Calculated properties

rhombohedral TaWS₃Se (R3m) / vdW-DF2 / DOS within ~0.2 eV of E_F 0.448 states/eV per atom
trigonal Nb₂Cr₃Mo₄ (P3̄m1) / GGA-PBEsol / DOS within ~0.2 eV of E_F 0.569 states/eV per atom
rhombohedral Co₂Ni₂Cu (R3m) / vdW-DF2 / DOS within ~0.2 eV of E_F 1.079 states/eV per atom / degree of spin polarisation around E_F -68.22 % / highest spin magnetic moment among all atomic sites 1.565 μ_B
Sc2In2Se3Te3 (Pm), at 4 GPa / GGA-PBEsol / DOS within ~0.2 eV of E_F 0.261 states/eV per atom
trigonal HfCo₂P₂ (P3̄m1) / HSE06 hybrid DFT / DOS within ~0.2 eV of E_F 0.444 states/eV per atom
monoclinic Ag₇Cu (C2/m) / HISS / DOS within ~0.2 eV of E_F 0.208 states/eV per atom
HfCo2NiSi5 (P3m1), +0.8% uniaxial strain along [0001] / SOGGA / DOS within ~0.2 eV of E_F 0.387 states/eV per atom / total energy per atom referenced to zero strain 0.345 meV atom⁻¹ / σ (uniaxial, tension positive) 1.323 GPa
tetragonal EuCu₂Ga₂ (P4/nmm) / GGA-PBEsol / DOS within ~0.2 eV of E_F 1.267 states/eV per atom / degree of spin polarisation around E_F 60.55 % / highest spin magnetic moment among all atomic sites 6.694 μ_B
rhombohedral Nb₄W₂CoAg (R3̄m) / r2SCAN meta-GGA / DOS within ~0.2 eV of E_F 0.650 states/eV per atom / degree of spin polarisation around E_F 20.77 % / highest spin magnetic moment among all atomic sites 1.671 μ_B
rhombohedral Hg₃Be₂Se₃Te₂ (R3m), at 4 gigapascals / r2SCAN meta-GGA / DOS within ~0.2 eV of E_F 0.382 states/eV per atom
orthorhombic ordered Hf₁.₅Ti₀.₅Fe (Amm2) / r2SCAN meta-GGA / DOS within ~0.2 eV of E_F 0.979 states/eV per atom / degree of spin polarisation around E_F -34.81 % / highest spin magnetic moment among all atomic sites 1.625 μ_B
rhombohedral ScNiPd₃In (R3m) / r2SCAN meta-GGA / DOS within ~0.2 eV of E_F 0.585 states/eV per atom
rhombohedral W₂Ru₅ (R3̄m), biaxial ε_∥ = +1.2%, (0001) plane / r²SCAN+SOC / DOS within ~0.2 eV of E_F 1.098 states/eV per atom
rhombohedral FePt₃ (R3̄m) / GGA-PBEsol / DOS within ~0.2 eV of E_F 0.990 states/eV per atom / mean Fermi velocity ⟨v_F⟩ 4.392 10⁵ m/s / degree of spin polarisation around E_F 2.16 % / Hill shear modulus 89.75 GPa / Hill-averaged Young's modulus 241.2 GPa / elastic tensor component C11 434.6 GPa
hexagonal Zr₂NiBiP (P6₃/mmc) / LAK / DOS within ~0.2 eV of E_F 0.766 states/eV per atom
tetragonal CrCuAl (I4mm) / LAK (remark: not the ground state; doubtful) / DOS within ~0.2 eV of E_F 0.536 states/eV per atom / mean Fermi velocity ⟨v_F⟩ 3.082 10⁵ m/s
monoclinic TaHf₂S₂Se₄ (Cm) / rVV10 / DOS within ~0.2 eV of E_F 0.429 states/eV per atom / Hill shear modulus 25.32 GPa / Hill-averaged Young's modulus 62.45 GPa / VRH Poisson's ratio 0.233
cubic Na₂IrBr₆ (Fm3̄m) / AM05 / DOS within ~0.2 eV of E_F 0.795 states/eV per atom
hexagonal Rh₂B₃ (P6₃/mmc) / MS-B86bl / DOS within ~0.2 eV of E_F 0.432 states/eV per atom
tetragonal ZrIr₂Co (P4/mmm) / WC (remark: doubtful: the average over energy may be far from the value at the Fermi level itself, and can even change the other way) / DOS within ~0.2 eV of E_F 0.950 states/eV per atom
orthorhombic MgMn₂SeTe₂ (Immm) / GGA-PBEsol (remark: not the ground state) / DOS within ~0.2 eV of E_F 0.433 states/eV per atom / degree of spin polarisation around E_F -8.32 % / highest spin magnetic moment among all atomic sites 4.222 μ_B
Ca3YPt4 (I4/mmm), -0.75% uniaxial strain along [001] / HSE06 hybrid DFT / DOS within ~0.2 eV of E_F 0.271 states/eV per atom / total energy per atom referenced to zero strain 0.266 meV atom⁻¹ / σ (uniaxial, tension positive) -0.585 GPa
orthorhombic Ta₃Rh (Cmcm) / r2SCAN meta-GGA / DOS within ~0.2 eV of E_F 0.720 states/eV per atom / Hill shear modulus 83.59 GPa / Hill-averaged Young's modulus 223.3 GPa / VRH Poisson's ratio 0.336 / longitudinal sound velocity v_l (polycrystalline) 4.598 km s⁻¹ / polycrystalline shear wave velocity 2.286 km s⁻¹
orthorhombic Zr₂NbRh₂ (Immm) / optB88-vdW / DOS within ~0.2 eV of E_F 0.950 states/eV per atom
Cu4FeAl5 (P4/mmm) / GGA-PBEsol / DOS within ~0.2 eV of E_F 0.251 states/eV per atom
cubic MgZrPd₂ (Fm3̄m) / r2SCAN meta-GGA / DOS within ~0.2 eV of E_F 0.609 states/eV per atom / mean Fermi velocity ⟨v_F⟩ 5.462 10⁵ m/s / Hill shear modulus 38.84 GPa / Hill-averaged Young's modulus 106.1 GPa / elastic tensor component C11 168.4 GPa / elastic tensor component C12 113.2 GPa
tetragonal ordered Cd₀.₅Hg₀.₅Se (P4/mmm) / DFT-LDA / DOS within ~0.2 eV of E_F 0.331 states/eV per atom / mean Fermi velocity ⟨v_F⟩ 6.748 10⁵ m/s / Hill shear modulus 32.55 GPa / Hill-averaged Young's modulus 86.18 GPa / elastic tensor component C11 124.3 GPa / elastic tensor component C12 74.95 GPa
ZrVCu2Sn4 (P4mm), on the lattice of ZrVCu2Ge4 / r2SCAN meta-GGA / DOS within ~0.2 eV of E_F 0.231 states/eV per atom / Hill shear modulus 101.6 GPa / Hill-averaged Young's modulus 269.7 GPa / elastic tensor component C11 382.8 GPa / elastic tensor component C12 288.0 GPa / elastic tensor component C13 188.6 GPa
tetragonal TbMnSb₂ (P4/nmm) / GGA-PBEsol / DOS within ~0.2 eV of E_F 2.290 states/eV per atom / degree of spin polarisation around E_F -62.87 % / highest spin magnetic moment among all atomic sites 5.805 μ_B
hexagonal MoCo₇ (P6̄m2) / HSE12s (remark: doubtful: the cell isn't fully relaxed) / DOS within ~0.2 eV of E_F 0.497 states/eV per atom / degree of spin polarisation around E_F -16.29 % / highest spin magnetic moment among all atomic sites 2.532 μ_B
tetragonal ordered RhIn₀.₂₅Al₀.₇₅ (P4/mmm), biaxial ε_∥ = -2%, (001) plane / TASK / DOS within ~0.2 eV of E_F 0.247 states/eV per atom
SrCaAsN (Cmcm), on the lattice of SrCaAuN / r2SCAN meta-GGA / DOS within ~0.2 eV of E_F 0.417 states/eV per atom